First-principles data

formula & case & functional & remark & initial-state Sn 3d binding-energy shift from the perfect crystal (mean over 2 atoms 3.2 Å from the defect's centre) [eV] & initial-state Sn 3d binding-energy shift from the perfect crystal (mean over 3 atoms 3.7 Å from the defect's centre) [eV] \\
\hline
rutile SnO$_2$ & Rh$_{\mathrm{Sn}}$ center, defect charge of -1 & DFT (r2SCAN) & such values missed their lab check, which had only other elements & -0.51 & -0.36 \\